CaCd [Pnma] | DFT-PBEsol | elastic Debye temperature 187.0 K
GeMnSc [P4/nmm] | SevenNet-l3i5 (machine-learned potential) | elastic Debye temperature 311.2 K
NiAs-type ScTe [P63/mmc] | r²SCAN+rVV10 | elastic Debye temperature 296.1 K
Pd2In [C2/m] | DFT-r2SCAN | elastic Debye temperature 279.4 K
ordered MgPbP₁.₅As₀.₅ [C2] | DFT-PBEsol | elastic Debye temperature 229.9 K
CaCu2Al [R-3m] | DFT-HSE06 | elastic Debye temperature 345.2 K
ordered InP₀.₂As₀.₆Sb₀.₂ [Imm2] | PET-OMAD-S (machine-learned potential) | elastic Debye temperature 226.8 K
ordered Mg₀.₄Cd₀.₂Zn₀.₄S [I4̄m2] | WC | elastic Debye temperature 299.2 K
In₂TiZn [P4/mmm] | DFT-HSE06 | elastic Debye temperature 329.7 K
MgNa₂S₄Si [I4̄2m], using the Na₂MgGeS₄ cell parameters | DFT-PBEsol | elastic Debye temperature 301.1 K
BaSiZn₂ [R3m] | DFT-HSE06 | elastic Debye temperature 266.0 K
As₆Ba₃HfZr₂ [C2/m], using the Ba₃HfZr₂P₆ cell parameters | DFT-PBEsol | elastic Debye temperature 287.5 K
AsKNa₂O₄ [I4̄2m] | DFT-PBEsol | elastic Debye temperature 349.3 K
NbSbTi [I4mm] | DFT-PBEsol | elastic Debye temperature 404.2 K
As₂CdCs₄ [R3̄m] | DFT-PBEsol | elastic Debye temperature 108.6 K
CuInSiTe₄ [I4̄] | DFT-PBEsol | elastic Debye temperature 182.2 K
Al₂N₃Ti [Cmmm] | DFT-r2SCAN | elastic Debye temperature 1091 K
As₂Ba₃BiNa₃ [P6̄2m] | DFT-PBEsol | elastic Debye temperature 218.4 K
C₄MoTi₂Zr [C2/m] | DFT-PBEsol | elastic Debye temperature 821.1 K
HNaS [P2₁/m] | DFT-r2SCAN | elastic Debye temperature 317.5 K
BaGe₂Ni [Cmcm], using the CaNiGe₂ cell parameters | DFT-r2SCAN | elastic Debye temperature 349.6 K
CaGaIr₂Y [Imm2] | DFT-r2SCAN | elastic Debye temperature 264.9 K
O₄TiV [Pmc2₁] | DFT-r2SCAN | elastic Debye temperature 566.7 K
RhCu2 [Cmcm], on the lattice of NiCu2 | DFT-r2SCAN | elastic Debye temperature 406.3 K